Cu2CdSiTe2S2 (Fmm2) by HSE06 hybrid DFT => theoretical least direct gap 1.25 eV
Mg2TiO4 (P4122) by r2SCAN meta-GGA => theoretical least direct gap 3.97 eV
LuInO3 (P63cm) by r2SCANh => theoretical least direct gap 3.31 eV, theoretical band gap with spin-orbit coupling 3.13 eV, density 8.34 g/cm³, energy above competing phases 30 meV/atom; vs experiment: density 8.3 g/cm³
spinel Y2CdS4 (Fd-3m) by r2SCAN meta-GGA => theoretical least direct gap 1.57 eV
wurtzite-derived Zn2PN3 by HSE06 hybrid DFT => theoretical least direct gap 4.97 eV
GaSiTe (R-3m) by HSE06 hybrid DFT => theoretical least direct gap 1.71 eV
CuGeAsS (Pca21) by HSE06 hybrid DFT => theoretical least direct gap 1.24 eV, theoretical band gap with spin-orbit coupling 0.99 eV
bcc SF6 (Im-3m) by HSE06 hybrid DFT => theoretical least direct gap 8.58 eV
K2Zn3SnP4 (Cm) by r2SCAN+rVV10 => theoretical least direct gap 0.45 eV
Cd2SnSiAs4 (I-4) by HSE06 hybrid DFT => theoretical least direct gap 0.92 eV
Zn4Se3S (P-43m) by HSE06 hybrid DFT => theoretical least direct gap 2.51 eV, theoretical band gap with spin-orbit coupling 2.39 eV, density 4.93 g/cm³, energy above competing phases 8 meV/atom
NiAsO3 (P1) by r2SCAN+U => theoretical least direct gap 3.33 eV